Computed values

RuCr₂O₆ [Cmmm] was studied in DFT-PBE, where its ΔE_f equals -1.59 eV atom⁻¹.

Within DFT-PBE, Gd2FeB6 [Pmma] is found to have a ΔE_f of -0.52 eV atom⁻¹.

Within DFT-r2SCAN, K2IrH5 [Fmm2] is found to have a ΔE_f of -0.27 eV atom⁻¹.

Within DFT-PBE, HfAl3C3 [P63/mmc] is found to have a ΔE_f of -0.30 eV atom⁻¹.

KNi2Be4As2 [P4/mmm] was studied in DFT-PBEsol, where its ΔE_f equals -0.30 eV atom⁻¹.

Experiment gives CsBCl4 (phase not stated) a formation enthalpy of -225 kcal/mol. Within DFT-PBE, CsBCl₄ [F4̄3m] is found to have a ΔE_f of -1.41 eV atom⁻¹.

Within DFT-PBE, Be₂Ni₂As [P3̄m1] is found to have a ΔE_f of 0.06 eV atom⁻¹.

Within r²SCANh, Cu2(OH)F3 [Pc] is found to have a ΔE_f of -1.61 eV atom⁻¹.

Sn₇Au₄Rh₃Hf₆ [C2] was studied in DFT-r2SCAN, where its ΔE_f equals -0.60 eV atom⁻¹.

VZnSiO₄ [Imma] was studied in r²SCAN+U, where its ΔE_f equals -2.42 eV atom⁻¹.

BaMgF₄ (barium magnesium fluoride) [I4₁/a] was studied in r²SCAN0, where its ΔE_f equals -4.03 eV atom⁻¹.

Fe₂Cs₆O₅ [C2/m] was studied in r²SCAN+rVV10, where its ΔE_f equals -1.47 eV atom⁻¹.

Within DFT-r2SCAN, InHo [Pm3̄m] is found to have a ΔE_f of -0.58 eV atom⁻¹.

Within DFT-r2SCAN, Be₂SO₄F₂ [C2] is found to have a ΔE_f of -2.48 eV atom⁻¹.

Within DFT-r2SCAN, TiRb₂SiO₅ [Cm] is found to have a ΔE_f of -2.78 eV atom⁻¹.

Within DFT-r2SCAN, Ta4Co5Si3 [C2/m] is found to have a ΔE_f of -0.49 eV atom⁻¹.